Calculated properties

At the SOGGA level, ordered Sc0.5Al0.5N [#129] (at 1.5 GPa) (remark: without LO-TO splitting) shows a top zone-centre optical mode of 774 1/cm. According to EAM (force field), Zr4NiCu [#65] has an isotropic shear modulus μ (Hill approximation) of 40.62 GPa, a polycrystalline Young's modulus (Hill) of 108.6 GPa, a VRH Poisson's ratio of 0.337, an isotropic aggregate VP of 4.729 km/s, an aggregate shear-wave velocity VS of 2.344 km/s and a Debye temperature from elastic constants of 297.6 K. According to PBEsol, PdAg [#51] has a room-temperature resistivity of 3.4 μΩ·cm. According to PBEsol, Cd3Be2SeTe4 [I-4m2] has a mean atomic volume of 27.7 A^3/atom. At the PBEsol level, Co2TaSi2 [#139] (remark: without LO-TO splitting) shows a top zone-centre optical mode of 578 1/cm. At the HSE06 level, MgLi5 [#189] shows a calculated band gap Eg of 0.00 eV. At the r2SCAN level, CaSnBr4 [#12] (remark: doubtful: it includes the strain energy of another functional's geometry) shows an E_form of -1.67 eV atom⁻¹. According to HSE06, TaZn2Si [#123] has an E_form of -0.04 eV atom⁻¹. At the HSE06 level, Cd4BeSeTe4 [#119] (remark: without LO-TO splitting) shows a top zone-centre optical mode of 431 1/cm. At the HSE06 level, BaInGa3 [I-4m2] shows a calculated band gap Eg of 0.00 eV. According to PET-MAD-S 1.6 (machine-learned potential), ZrSi2C3 [Imm2] has a mean atomic volume of 12.1 A^3/atom. According to rVV10, TaZr2S5Se [P3m1] has a mean atomic volume of 22.3 A^3/atom.